First-principles data

MnSe (space group I-4m2), Fe substituting for Mn, 1 in 16 by PET-OMat-S (machine-learned potential) (remark: doubtful) → substitution energy E_sub 0.9 eV
Ti4NbCN4 (space group R-3m), P substituting for N (next to 6 Ti), 25% P by OFR2 → N(E) within ~0.4 eV of E_F 0.446 states/eV per atom
cubic trihafnium tetranitride (space group No. 220), palladium on the hafnium site (PdHf), 4.17% Pd doping by AM05 (remark: doubtful: the moment doesn't fit the electron count, so bands are partly filled on this k-mesh) → total magnetic moment per cell 0.683 μ_B, largest local magnetic moment (spin contribution) 0.235 μ_B
Ga₃In₄Sb₇ (space group No. 8), neutral antimony antisite on the gallium site (SbGa) (site 1 of 3), supercell size: 42 atoms by HISS → theoretical gap between the highest occupied and lowest unoccupied levels 0.000 eV
RhTi (space group No. 63), (010) surface, 9.3 Å thick film by DFT-PBEsol → surface formation energy 1.9 J/m^2
Fe₅Ga₃ (space group No. 65), neutral hydrogen interstitial (Hᵢ), supercell size: 32 atoms by DFT-r2SCAN → largest atomic shift in the host crystal 0.104 Å
CrZn₃Zr₄ (space group No. 123) by DFT (LDA) → N(E) within ~0.2 eV of E_F 0.753 states/eV per atom
AsIn₄PSb₂ (space group No. 38) by DFT-PBEsol → Hill-averaged shear modulus G_H 22.94 GPa, aggregate Young's modulus Y (VRH) 59.71 GPa, highest zone-center phonon frequency of the computed cell 278.5 cm^-1, ν_VRH 0.301, empirically predicted hardness H_V 3.464 GPa, isotropic aggregate V_P 3.835 km s⁻¹
LaSi₃Sr (space group No. 63), neutral silicon vacancy defect (VSi) (site 2 of 3), supercell size: 30 atoms by BLYP → N(E) within ~0.4 eV of E_F 0.481 states/eV per atom
Sc2Zn2Sn (space group P4/mbm) by DFT-r2SCAN (remark: doubtful) → N(E) within ~0.2 eV of E_F 0.425 states/eV per atom
Fe₈Mo₃Nb (space group No. 156), nickel on the iron site (NiFe) (site 4 of 4), 1 out of 24 by DFT-HSE06 → N(E) within ~0.4 eV of E_F 0.425 states/eV per atom, DOS spin polarization near E_F 8.07 %, total magnetic moment per cell 65.56 μ_B, largest local magnetic moment (spin contribution) 3.005 μ_B
Zr3Sc3Sn2 (space group Fmmm) by HSE12 → theoretical E_g 0.0 eV
YbFe2Ge2 (space group I4/mmm), (100) surface, 3.9 Å film by DFT-PBEsol (remark: doubtful) → N(E) within ~0.2 eV of E_F 1.329 states/eV per atom, DOS spin polarization near E_F -35.65 %
Ba3Cu2O5 (space group Immm), (010) surface, 8.1 Å film by DFT-PBEsol → surface formation energy 0.7 J/m^2
IrO2 (space group P42/mnm), Zn substituting for Ir, 1 in 8 by optB88-vdW (remark: doubtful: it includes the strain energy of another functional's geometry) → substitution energy E_sub -0.8 eV
ErMn₂Si₂ (space group No. 139), (100) surface, 5.7 Å thick film by DFT-PBEsol → mean nearest-neighbor separation 2.441 Å, film thickness measured between the outermost atomic centers 3.876 Å, shortest interatomic distance 2.292 Å
GeNiV (space group No. 11), (010) surface, 10.1 Å thick film by DFT-HSE06 (remark: doubtful: it includes the strain energy of another functional's geometry) → surface formation energy 2.2 J/m^2
PbTi₃ (space group No. 63) by SOGGA11 → N(E) within ~0.4 eV of E_F 1.269 states/eV per atom
Cr₂Pt₈V (space group No. 71) by MACE-MPA-0 (machine-learned potential) → Hill-averaged shear modulus G_H 78.88 GPa, aggregate Young's modulus Y (VRH) 207.1 GPa, ν_VRH 0.312, isotropic aggregate V_P 4.187 km s⁻¹, S-wave velocity of the polycrystalline material 2.187 km s⁻¹, elastic Debye temperature θ_D 290.9 K
Ca₃O₁₄Sr₃V₄ (space group No. 65) by DFT-PBEsol → N(E) within ~0.4 eV of E_F 0.294 states/eV per atom
caesium hexachloroplumbate(IV) (space group No. 147), neutral cesium vacancy defect (VCs), supercell size: 27 atoms by DFT-r2SCAN → average outward displacement of the defect's nearest neighbors 0.035 Å, largest atomic shift in the host crystal 0.054 Å
Ag₄CaPd₂ (space group No. 139), neutral palladium antisite on the silver site (PdAg), supercell size: 28 atoms by DFT-PBEsol → N(E) within ~0.4 eV of E_F 0.367 states/eV per atom
AgITe₃ (space group No. 53), antimony on the tellurium site (SbTe) (3-fold site), 1 out of 24 by DFT-HSE06 → theoretical largest energy gap near the Fermi level 1.319 eV, theoretical gap between the highest occupied and lowest unoccupied levels 0.000 eV
Fe₂Ru₂V₃, (0001) slab, thickness ≈ 12 Å, indices referred to the ordered cell, Cu substituted for the outermost Fe by GAM (remark: doubtful) → total magnetic moment per atom 0.1 μB per atom
Ag₃Au₂In₂ (space group No. 12) by DFT-r2SCAN → volume per atom 19 Å^3/atom
In4PAs3 (space group Pmn21), (100) surface, 10.7 Å film by DFT-HSE06 → electron affinity χ 3.9 eV
AlCuIrZr (space group No. 216), neutral aluminum antisite on the zirconium site (AlZr), supercell size: 32 atoms by DFT-PBEsol → N(E) within ~0.4 eV of E_F 0.551 states/eV per atom
Ba₈Pt₄Sr (space group No. 2), neutral carbon interstitial (Cᵢ), 26-atom supercell, referenced to the pure elements by DFT-HSE06 (remark: doubtful: it includes the strain energy of another functional's geometry) → defect formation energy 2.5 eV
cerium gallate (space group No. 62) by BLYP → total magnetic moment per atom 0.2 μB per atom
GeMgTa (space group No. 129), (100) surface, 11.9 Å thick film by r²SCAN+SOC → N(E) within ~0.2 eV of E_F 0.521 states/eV per atom
AlCa₃Mg₂ (space group No. 123), (110) surface, 10.8 Å thick film by DFT-PBEsol → surface formation energy 0.7 J/m^2
bcc elemental tantalum, substitutional yttrium atom (YTa), 6.25% Y doping by DFT-HSE06 → N(E) within ~0.4 eV of E_F 1.085 states/eV per atom